Formula & System & Functional & Remark & log10 of the uptake rate on oxidised W over that on SiO₂ at 150 °C & log10 of the uptake rate on oxidised W over that on SiO₂ at 250 °C & log10 of the uptake rate on oxidised W over that on SiO₂ at 350 °C \\
\hline
non-crystalline WO₃ bearing 4.1 surface OH per nm² to mimic the native oxide of W metal in comparison with non-crystalline SiO₂ bearing 4.1 surface OH per nm² & initial uptake of (cyclopentadienyl)tris(dimethylamido)hafnium with no inhibitor, at 10 Pa precursor & transition-state theory on r²SCAN+rVV10 (no better than guessing on published processes) & this method missed its lab check on sticking probabilities; first steps on ideal surfaces, not a film's selectivity; one patch of a glass that a learned potential made; the slab has a lower form; this approach missed its lab check on selectivity; uptake on oxidised W may be too high & 0.0 & 0.0 & 0.0 \\